First-principles data

Sn2CdO3 [#129], on the lattice of Sn2ZnO3 | r²SCAN+rVV10 | electronic DOS in a window of about ±0.4 eV centered on the Fermi energy: 0.195 states/eV per atom
W5MoN6 [P-6m2], +1.5% biaxial strain in the (0001) plane | revPBE | electronic DOS in a window of about ±0.4 eV centered on the Fermi energy: 0.562 states/eV per atom
Ti3VO8 [C2/m], +5.4% shear strain between [010] and [100] | SCAN (remark: doubtful: the run may have ended in a false, metastable or unconverged electronic or spin state) | electronic DOS in a window of about ±0.4 eV centered on the Fermi energy: 0.222 states/eV per atom | degree of spin polarisation around EF: 99.45 % | highest spin moment of any atom: 0.974 Bohr magnetons
TaMo3S7Te [#8], -1.5% biaxial strain in the (100) plane | LDA (remark: doubtful) | electronic DOS in a window of about ±0.4 eV centered on the Fermi energy: 0.266 states/eV per atom
WSe3 [#191], at 8 GPa | r2SCAN | electronic DOS in a window of about ±0.4 eV centered on the Fermi energy: 0.663 states/eV per atom
Mg4VN4 [#215], spins ferromagnetic | LAK | electronic DOS in a window of about ±0.4 eV centered on the Fermi energy: 0.253 states/eV per atom | degree of spin polarisation around EF: 100 % | highest spin moment of any atom: 1.199 Bohr magnetons
ReSSe [#187] | LAK | electronic DOS in a window of about ±0.4 eV centered on the Fermi energy: 0.691 states/eV per atom
PdPt2Co3O6 [#12], -2.4% biaxial strain in the (001) plane | PBEsol | electronic DOS in a window of about ±0.4 eV centered on the Fermi energy: 0.275 states/eV per atom | elastic strain energy: 17.41 meV atom⁻¹ | mean biaxial stress (tension positive): -11.59 GPa